Calculated properties

rhombohedral UCaO<sub>4</sub>
functional: revTPSS
direction-averaged hole mass m<sub>h</sub> (harmonic mean): 1.710 mₑ

C<sub>12</sub>H<sub>10</sub>CuN<sub>12</sub> (#2), biaxially strained by -1.5% in the (001) plane
functional: r2SCAN+D3(BJ)
remark: doubtful
direction-averaged hole mass m<sub>h</sub> (harmonic mean): 4.060 mₑ

scandium nickel tantalum oxide ScNi<sub>2</sub>TaO<sub>6</sub> (#146)
functional: DFT-PBEsol
remark: doubtful
direction-averaged hole mass m<sub>h</sub> (harmonic mean): 3.402 mₑ

strontium oxide SrO<sub>2</sub> (#15), [010]–[001] shear strain: +1.5%
functional: MS-B86bl
remark: doubtful: the differences between the cells may be largely numerical noise or rounding
direction-averaged hole mass m<sub>h</sub> (harmonic mean): 1.724 mₑ

rubidium niobium oxide Rb<sub>3</sub>NbO<sub>4</sub> (#121), biaxially strained by +1.5% in the (100) plane
functional: SCAN+rVV10
direction-averaged hole mass m<sub>h</sub> (harmonic mean): 4.066 mₑ

ordered RbMg<sub>0.5</sub>Cd<sub>0.5</sub>F<sub>3</sub> (#225), biaxially strained by -1% in the (001) plane
functional: DFT-HSE06
remark: doubtful: two programs disagree under PBEsol
direction-averaged hole mass m<sub>h</sub> (harmonic mean): 6.533 mₑ

ordered Si<sub>0.375</sub>Ge<sub>0.625</sub>O<sub>2</sub> (#1)
functional: DFT-PBEsol
remark: doubtful
direction-averaged hole mass m<sub>h</sub> (harmonic mean): 3.741 mₑ

ordered Hg<sub>0.4</sub>Mg<sub>0.6</sub>S<sub>0.8</sub>Se<sub>0.2</sub> (#160)
functional: mBJ
direction-averaged hole mass m<sub>h</sub> (harmonic mean): 0.536 mₑ